Calculated properties

Cu [Fm-3m], Co-Cl pair (Co on Cu's site and Cl on Cu's site), 108-site supercell, 3.60 Å apart, on lattice sites 3.57 Å apart, sharing 4 host neighbours
functional: r²SCAN
remark: this method missed its lab check on indium's pairs in Cu and Ag; a lower filling of the d orbitals may be missing
binding energy (positive if they attract): -0.070 eV